| crystal | system | theory | remark | result |
|---|---|---|---|---|
| clean (001)-oriented C54 TiSi2 surface | surface Ti atom (bonded to H and 8 Si, and to C and Al of the adsorbate; 0.1 Å above the adsorbate-free surface's top heavy atom) beside intact adsorbed AlMe2(OiPr), surface coverage 0.64 nm⁻² | PBEsol ΔSCF on r2SCAN+rVV10 geometries | its lab check passed, but had no case like this; the thin slab distorts; the surface is metastable, as it has a lower form; a bond of the surface opens | ΔBE(Ti 2p3/2) vs. the substrate peak 0.63 eV |
| dissociative electron attachment to gas-phase SiH2(OSiH3) yielding SiH(OSiH3)⁻ + H | - | ωB97M-V//ωB97X-D3(BJ) | not checked against measurements | thermodynamic threshold energy at 0 K 1.69 eV |
| one added water molecule (whole or as two hydroxyls) in amorphous In-Ga oxide (In:Ga = 2:1) | at a site beside a void where it rests at charge 0 as two hydroxyls, with O bonded to In at 2.12 Å, In at 2.27 Å, In at 2.50 Å, and O bonded to Ga at 1.99 Å, In at 2.12 Å, Fermi level at the conduction band minimum, against water vapour | HISS | a learned potential made the glass; not checked against measurements, and a related check on crystals missed; without dispersion; one site in one model | defect formation energy, q = 0 -1.25 eV |
| InGaZnO4 with an amorphous structure | O atom (bonded to 1 In, 1 Ga and 1 Zn; 3.91 Å from the defect) at interstitial H (charge -1; as a hydroxyl; nearest metals Zn at 2.2 Å, Ga at 2.4 Å, Ga at 2.6 Å, In at 2.7 Å and Ga at 3.1 Å) | LAK on r2SCAN geometries | such values missed their lab check; a learned potential made the glass; the structure isn't a minimum in HSE06; metals trap two of the electrons, and in HSE06 such forms are almost never as stable as charge +1; includes a lasting rearrangement of the glass | C_Q(¹⁷O) 4.01 MHz |